## HfSi$_{2}$ (hafnium disilicide) (Cmcm, orthorhombic), ideal stoichiometry
PBEsol + transition-state theory with r²SCAN vibrations results
remark: the same calculation in r2SCAN missed its lab check on diffusion in compounds; a lower path may exist
E$_{a}$ of the net-transport (non-tracer) diffusivity of Si along a at 300 °C: 2.13 eV
base-10 logarithm of the net-transport diffusion coefficient of silicon along [100], as distinct from its tracer value, in cm²/s at 100 °C: -30.3
base-10 logarithm of the net-transport diffusion coefficient of silicon along [100], as distinct from its tracer value, in cm²/s at 300 °C: -20.3
base-10 logarithm of the net-transport diffusion coefficient of silicon along [100], as distinct from its tracer value, in cm²/s at 400 °C: -17.5

## IrSi (iridium monosilicide) (Pnma, orthorhombic), 0.2 atomic percent excess iridium
PBEsol + transition-state theory with r²SCAN vibrations results
remark: the same calculation in r2SCAN missed its lab check on diffusion in compounds; the perfect crystal would probably distort at 0 K; the crystal distorts easily, so it may depend on the cell; may not be converged with the cell's size; a lower path may exist
-d ln D/d(1/k$_{BT}$) at 300 °C, D being the net-transport (not tracer) diffusivity of Si along b: 1.48 eV
log10 of the mass-transport (non-tracer) diffusion coefficient of Si along the b axis in cm²/s at 100 °C: -26.2
log10 of the mass-transport (non-tracer) diffusion coefficient of Si along the b axis in cm²/s at 300 °C: -19.3
log10 of the mass-transport (non-tracer) diffusion coefficient of Si along the b axis in cm²/s at 400 °C: -17.4

## ZrSi (zirconium monosilicide) (Cmcm, orthorhombic), ideal stoichiometry
PBEsol + transition-state theory with r²SCAN vibrations results
remark: the same calculation in r2SCAN missed its lab check on diffusion in compounds; a lower path may exist
activation energy for net-transport (non-tracer) diffusion of Si along the c axis at 300 °C: 3.16 eV
lg D of Si parallel to c at 100 °C, mass-transport diffusivity rather than tracer diffusivity, D in cm² s⁻¹: -44.5
lg D of Si parallel to c at 300 °C, mass-transport diffusivity rather than tracer diffusivity, D in cm² s⁻¹: -29.6
lg D of Si parallel to c at 400 °C, mass-transport diffusivity rather than tracer diffusivity, D in cm² s⁻¹: -25.5

## TiSi$_{2}$ (titanium disilicide) (Cmcm, orthorhombic), ideal stoichiometry
r²SCAN + transition-state theory with r²SCAN vibrations results
remark: this method missed its lab check on diffusion in compounds; leaves out a mechanism that could be faster; a lower path may exist
-d ln D/d(1/k$_{BT}$) at 300 °C, D being the net-transport (not tracer) diffusivity of Si along b: 2.68 eV
log10 of the mass-transport (non-tracer) diffusion coefficient of Si along the b axis in cm²/s at 100 °C: -36.6
log10 of the mass-transport (non-tracer) diffusion coefficient of Si along the b axis in cm²/s at 300 °C: -24.0
log10 of the mass-transport (non-tracer) diffusion coefficient of Si along the b axis in cm²/s at 400 °C: -20.5
pre-exponential factor of the net-transport (non-tracer) diffusion coefficient of Si along the b axis: 0.3 cm²/s
ΔV* for Si diffusion ∥ b (net transport, not tracer): 0.96 atomic volumes

## HfSi (hafnium monosilicide) (Pnma, orthorhombic), 0.2 atomic percent excess silicon
PBEsol + transition-state theory with r²SCAN vibrations results
remark: the same calculation in r2SCAN missed its lab check on diffusion in compounds; a lower path may exist
-d ln D/d(1/k$_{BT}$) at 300 °C, D being the net-transport (not tracer) diffusivity of Si along b: 3.50 eV
log10 of the mass-transport (non-tracer) diffusion coefficient of Si along the b axis in cm²/s at 100 °C: -53.3
log10 of the mass-transport (non-tracer) diffusion coefficient of Si along the b axis in cm²/s at 300 °C: -36.9
log10 of the mass-transport (non-tracer) diffusion coefficient of Si along the b axis in cm²/s at 400 °C: -32.3

## NbSi$_{2}$ (niobium disilicide) (P6$_{2}$22, hexagonal), 0.2 atomic percent excess silicon
PBEsol + transition-state theory with r²SCAN vibrations results
remark: the same calculation in r2SCAN missed its lab check on diffusion in compounds; a lower path may exist
E$_{a}$ of Si net-transport diffusivity (not tracer) at 300 °C, ⊥ c: 2.79 eV
base-10 logarithm of the in-plane (basal) diffusion coefficient of Si for net transport rather than tracer motion, in cm²/s, at 100 °C: -39.6
base-10 logarithm of the in-plane (basal) diffusion coefficient of Si for net transport rather than tracer motion, in cm²/s, at 300 °C: -26.4
base-10 logarithm of the in-plane (basal) diffusion coefficient of Si for net transport rather than tracer motion, in cm²/s, at 400 °C: -22.8

## Rh2Si (Pnma), 0.2 at.% excess Si
PBEsol + transition-state theory with r²SCAN vibrations results
remark: the same calculation in r2SCAN missed its lab check on diffusion in compounds; a lower path may exist
activation energy for net-transport (non-tracer) diffusion of Si along the c axis at 300 °C: 1.68 eV
lg D of Si parallel to c at 100 °C, mass-transport diffusivity rather than tracer diffusivity, D in cm² s⁻¹: -28.2
lg D of Si parallel to c at 300 °C, mass-transport diffusivity rather than tracer diffusivity, D in cm² s⁻¹: -20.2
lg D of Si parallel to c at 400 °C, mass-transport diffusivity rather than tracer diffusivity, D in cm² s⁻¹: -18.0

## VSi$_{2}$ (vanadium disilicide) (P6$_{2}$22, hexagonal), ideal stoichiometry
r²SCAN + transition-state theory with r²SCAN vibrations results
remark: this method missed its lab check on diffusion in compounds; leaves out a mechanism that could be faster; a lower path may exist
activation energy for net-transport (non-tracer) diffusion of Si along the c axis at 300 °C: 2.97 eV
lg D of Si parallel to c at 100 °C, mass-transport diffusivity rather than tracer diffusivity, D in cm² s⁻¹: -41.3
lg D of Si parallel to c at 300 °C, mass-transport diffusivity rather than tracer diffusivity, D in cm² s⁻¹: -27.2
lg D of Si parallel to c at 400 °C, mass-transport diffusivity rather than tracer diffusivity, D in cm² s⁻¹: -23.4
D$_{0}$ of Si for net transport (not tracer), ∥ c: 0.08 cm²/s
activation volume ΔV* of the net-transport diffusion coefficient of Si along c (not the tracer coefficient): 1.08 atomic volumes

## LaSi$_{2}$ (lanthanum disilicide) (I4$_{1}$/amd, tetragonal), 0.2 atomic percent excess silicon
PBEsol + transition-state theory with r²SCAN vibrations results
remark: the same calculation in r2SCAN missed its lab check on diffusion in compounds; leaves out a mechanism that could be faster; a lower path may exist
activation energy for net-transport (non-tracer) diffusion of Si along the c axis at 300 °C: 1.76 eV
lg D of Si parallel to c at 100 °C, mass-transport diffusivity rather than tracer diffusivity, D in cm² s⁻¹: -24.0
lg D of Si parallel to c at 300 °C, mass-transport diffusivity rather than tracer diffusivity, D in cm² s⁻¹: -15.7
lg D of Si parallel to c at 400 °C, mass-transport diffusivity rather than tracer diffusivity, D in cm² s⁻¹: -13.4

## TiSi (Pnma), 0.2 at.% excess Ti
r²SCAN + transition-state theory with r²SCAN vibrations results
remark: this method missed its lab check on diffusion in compounds; leaves out a mechanism that could be faster; a lower path may exist
-d ln D/d(1/k$_{BT}$) at 300 °C, D being the net-transport (not tracer) diffusivity of Si along b: 1.48 eV
log10 of the mass-transport (non-tracer) diffusion coefficient of Si along the b axis in cm²/s at 100 °C: -23.3
log10 of the mass-transport (non-tracer) diffusion coefficient of Si along the b axis in cm²/s at 300 °C: -16.3
log10 of the mass-transport (non-tracer) diffusion coefficient of Si along the b axis in cm²/s at 400 °C: -14.3
pre-exponential factor of the net-transport (non-tracer) diffusion coefficient of Si along the b axis: 0.0006 cm²/s
ΔV* for Si diffusion ∥ b (net transport, not tracer): 0.46 atomic volumes

## ScSi (scandium monosilicide) (Cmcm, orthorhombic), 0.2 atomic percent excess scandium
r²SCAN + transition-state theory with r²SCAN vibrations results
remark: this method missed its lab check on diffusion in compounds; a lower path may exist
E$_{a}$ of the net-transport (non-tracer) diffusivity of Si along a at 300 °C: 3.31 eV
base-10 logarithm of the net-transport diffusion coefficient of silicon along [100], as distinct from its tracer value, in cm²/s at 100 °C: -46.8
base-10 logarithm of the net-transport diffusion coefficient of silicon along [100], as distinct from its tracer value, in cm²/s at 300 °C: -31.2
base-10 logarithm of the net-transport diffusion coefficient of silicon along [100], as distinct from its tracer value, in cm²/s at 400 °C: -26.9
pre-exponential term D$_{0}$ of Si diffusion along [100] (net transport, not tracer): 0.007 cm²/s
activation volume for net-transport (non-tracer) diffusion of Si along the a axis: 0.90 atomic volumes

## ZrSi2 (Cmcm), 0.2 at.% excess Si
RPBE + transition-state theory with r²SCAN vibrations results
remark: the same calculation in r2SCAN missed its lab check on diffusion in compounds; a lower path may exist
activation energy for net-transport (non-tracer) diffusion of Si along the c axis at 300 °C: 1.87 eV
lg D of Si parallel to c at 100 °C, mass-transport diffusivity rather than tracer diffusivity, D in cm² s⁻¹: -26.2
lg D of Si parallel to c at 300 °C, mass-transport diffusivity rather than tracer diffusivity, D in cm² s⁻¹: -17.4
lg D of Si parallel to c at 400 °C, mass-transport diffusivity rather than tracer diffusivity, D in cm² s⁻¹: -15.0

## Pt$_{2}$Si (diplatinum silicide) (I4/mmm, tetragonal), 0.2 atomic percent excess silicon
RPBE + transition-state theory with r²SCAN vibrations results
remark: the same calculation in r2SCAN missed its lab check on diffusion in compounds; a lower path may exist
E$_{a}$ of Si net-transport diffusivity (not tracer) at 300 °C, ⊥ c: 0.63 eV
base-10 logarithm of the in-plane (basal) diffusion coefficient of Si for net transport rather than tracer motion, in cm²/s, at 100 °C: -14.8
base-10 logarithm of the in-plane (basal) diffusion coefficient of Si for net transport rather than tracer motion, in cm²/s, at 300 °C: -11.7
base-10 logarithm of the in-plane (basal) diffusion coefficient of Si for net transport rather than tracer motion, in cm²/s, at 400 °C: -11.0

## Ni$_{3}$Si (trinickel silicide) (Pm$\bar{3}$m, cubic), 0.2 atomic percent excess silicon
RPBE + transition-state theory with r²SCAN vibrations results
remark: the same calculation in r2SCAN missed its lab check on diffusion in compounds; uses lower magnetic states in which it wasn't relaxed
activation energy for net-transport (not tracer) diffusion of Si at 300 °C: 1.90 eV
log10 of the mass-transport (non-tracer) diffusion coefficient of Si in cm²/s at 100 °C: -29.2
log10 of the mass-transport (non-tracer) diffusion coefficient of Si in cm²/s at 300 °C: -20.2
log10 of the mass-transport (non-tracer) diffusion coefficient of Si in cm²/s at 400 °C: -17.7

## CoSi$_{2}$ (cobalt disilicide) (Fm$\bar{3}$m, cubic), 0.2 atomic percent excess silicon
RPBE + transition-state theory with r²SCAN vibrations results
remark: the same calculation in r2SCAN missed its lab check on diffusion in compounds; a lower path may exist
activation energy for net-transport (not tracer) diffusion of Si at 300 °C: 2.30 eV

## RhSi (rhodium monosilicide) (Pnma, orthorhombic), 0.2 atomic percent excess silicon
r²SCAN + transition-state theory with r²SCAN vibrations results
remark: this method missed its lab check on diffusion in compounds; a lower path may exist
activation energy for net-transport (non-tracer) diffusion of Si along the c axis at 300 °C: 1.92 eV
lg D of Si parallel to c at 100 °C, mass-transport diffusivity rather than tracer diffusivity, D in cm² s⁻¹: -28.2
lg D of Si parallel to c at 300 °C, mass-transport diffusivity rather than tracer diffusivity, D in cm² s⁻¹: -19.1
lg D of Si parallel to c at 400 °C, mass-transport diffusivity rather than tracer diffusivity, D in cm² s⁻¹: -16.6
D$_{0}$ of Si for net transport (not tracer), ∥ c: 0.006 cm²/s
activation volume ΔV* of the net-transport diffusion coefficient of Si along c (not the tracer coefficient): 0.10 atomic volumes

## YSi (yttrium monosilicide) (Cmcm, orthorhombic), 0.2 atomic percent excess silicon
RPBE + transition-state theory with r²SCAN vibrations results
remark: the same calculation in r2SCAN missed its lab check on diffusion in compounds; a lower path may exist
E$_{a}$ of the net-transport (non-tracer) diffusivity of Si along a at 300 °C: 1.90 eV
base-10 logarithm of the net-transport diffusion coefficient of silicon along [100], as distinct from its tracer value, in cm²/s at 100 °C: -31.9
base-10 logarithm of the net-transport diffusion coefficient of silicon along [100], as distinct from its tracer value, in cm²/s at 300 °C: -22.9
base-10 logarithm of the net-transport diffusion coefficient of silicon along [100], as distinct from its tracer value, in cm²/s at 400 °C: -20.4

## Ru$_{2}$Si (Pnma, orthorhombic), ideal stoichiometry
PBEsol + transition-state theory with r²SCAN vibrations results
remark: the same calculation in r2SCAN missed its lab check on diffusion in compounds; a lower path may exist
-d ln D/d(1/k$_{BT}$) at 300 °C, D being the net-transport (not tracer) diffusivity of Si along b: 3.96 eV
log10 of the mass-transport (non-tracer) diffusion coefficient of Si along the b axis in cm²/s at 100 °C: -53.6
log10 of the mass-transport (non-tracer) diffusion coefficient of Si along the b axis in cm²/s at 300 °C: -35.0
log10 of the mass-transport (non-tracer) diffusion coefficient of Si along the b axis in cm²/s at 400 °C: -29.8

## Pd2Si (P-62m), stoichiometric crystal
RPBE + transition-state theory with r²SCAN vibrations results
remark: the same calculation in r2SCAN missed its lab check on diffusion in compounds; a lower path may exist; may depend on the cell's size; the crystal distorts easily, so it may depend on the cell
E$_{a}$ of Si net-transport diffusivity (not tracer) at 300 °C, ⊥ c: 2.76 eV

## Zr$_{2}$Si (dizirconium silicide) (I4/mcm, tetragonal), ideal stoichiometry
RPBE + transition-state theory with r²SCAN vibrations results
remark: the same calculation in r2SCAN missed its lab check on diffusion in compounds; a lower path may exist
activation energy for net-transport (non-tracer) diffusion of Si along the c axis at 300 °C: 3.82 eV
lg D of Si parallel to c at 100 °C, mass-transport diffusivity rather than tracer diffusivity, D in cm² s⁻¹: -51.8
lg D of Si parallel to c at 300 °C, mass-transport diffusivity rather than tracer diffusivity, D in cm² s⁻¹: -33.8
lg D of Si parallel to c at 400 °C, mass-transport diffusivity rather than tracer diffusivity, D in cm² s⁻¹: -28.8

## TaSi$_{2}$ (tantalum disilicide) (P6$_{2}$22, hexagonal), 0.2 atomic percent excess tantalum
RPBE + transition-state theory with r²SCAN vibrations results
remark: the same calculation in r2SCAN missed its lab check on diffusion in compounds; a lower path may exist
E$_{a}$ of Si net-transport diffusivity (not tracer) at 300 °C, ⊥ c: 1.35 eV
base-10 logarithm of the in-plane (basal) diffusion coefficient of Si for net transport rather than tracer motion, in cm²/s, at 100 °C: -21.2
base-10 logarithm of the in-plane (basal) diffusion coefficient of Si for net transport rather than tracer motion, in cm²/s, at 300 °C: -14.8
base-10 logarithm of the in-plane (basal) diffusion coefficient of Si for net transport rather than tracer motion, in cm²/s, at 400 °C: -13.1

## Mo$_{5}$Si$_{3}$ (pentamolybdenum trisilicide) (I4/mcm, tetragonal), 0.2 atomic percent excess silicon
PBEsol + transition-state theory with r²SCAN vibrations results
remark: the same calculation in r2SCAN missed its lab check on diffusion in compounds; a lower path may exist
E$_{a}$ of Si net-transport diffusivity (not tracer) at 300 °C, ⊥ c: 5.19 eV
base-10 logarithm of the in-plane (basal) diffusion coefficient of Si for net transport rather than tracer motion, in cm²/s, at 100 °C: -69.9
base-10 logarithm of the in-plane (basal) diffusion coefficient of Si for net transport rather than tracer motion, in cm²/s, at 300 °C: -46.0
base-10 logarithm of the in-plane (basal) diffusion coefficient of Si for net transport rather than tracer motion, in cm²/s, at 400 °C: -39.2

## LuSi (lutetium monosilicide) (Cmcm, orthorhombic), 0.2 atomic percent excess lutetium
RPBE + transition-state theory with r²SCAN vibrations results
remark: the same calculation in r2SCAN missed its lab check on diffusion in compounds; a lower path may exist
E$_{a}$ of the net-transport (non-tracer) diffusivity of Si along a at 300 °C: 3.12 eV
base-10 logarithm of the net-transport diffusion coefficient of silicon along [100], as distinct from its tracer value, in cm²/s at 100 °C: -45.0
base-10 logarithm of the net-transport diffusion coefficient of silicon along [100], as distinct from its tracer value, in cm²/s at 300 °C: -30.1
base-10 logarithm of the net-transport diffusion coefficient of silicon along [100], as distinct from its tracer value, in cm²/s at 400 °C: -26.1

## Ni$_{2}$Si (dinickel silicide) (Pnma, orthorhombic), 0.2 atomic percent excess silicon
r²SCAN + transition-state theory with r²SCAN vibrations results
remark: this method missed its lab check on diffusion in compounds; a lower path may exist
E$_{a}$ of the net-transport (non-tracer) diffusivity of Si along a at 300 °C: 1.11 eV
base-10 logarithm of the net-transport diffusion coefficient of silicon along [100], as distinct from its tracer value, in cm²/s at 100 °C: -23.5
base-10 logarithm of the net-transport diffusion coefficient of silicon along [100], as distinct from its tracer value, in cm²/s at 300 °C: -17.6
base-10 logarithm of the net-transport diffusion coefficient of silicon along [100], as distinct from its tracer value, in cm²/s at 400 °C: -16.2
pre-exponential term D$_{0}$ of Si diffusion along [100] (net transport, not tracer): 1e-08 cm²/s
activation volume for net-transport (non-tracer) diffusion of Si along the a axis: -0.76 atomic volumes